DFT results

A vacancy of O in wurtzite ZnO [P63mc] (charge +1, spin 1/2, about C3v symmetry, nucleus: O with 4 Zn at 1.97 Å, 4.9 Å from the atom with the most spin, mean of 6 alike) was studied in HSE06 hybrid DFT (remark: this charge is never the stable one), where its isotropic ¹⁷O hyperfine coupling a equals -1.29 MHz, its axial ¹⁷O hyperfine coupling b (A∥ = a + 2b) equals -0.22 MHz, its quadrupole coupling eQVzz/h of ¹⁷O equals 0.03 MHz, its net spin on the atom (in its Voronoi cell) equals 0.001 electrons and its net p spin on the atom (in its PAW sphere) equals 0.001 electrons.
Within DD-PBE0 on HSE06 geometries, the point defect Al_Hf in o-hafnium oxide [Pca2_1] (charge +1, spin 1, about C1 symmetry, nucleus: O with 1 Al at 2.02 Å and 2 Hf at 2.16 to 2.31 Å, with the most spin, mean of 2 alike) (remark: a lower, rearranged state exists; the electron may be partly the host's own) is found to have an isotropic ¹⁷O hyperfine coupling a of -22.9 MHz, an axial ¹⁷O hyperfine coupling b (A∥ = a + 2b) of -60.0 MHz, a quadrupole coupling eQVzz/h of ¹⁷O of -13.0 MHz and a net spin on the atom (in its Voronoi cell) of 0.795 electrons.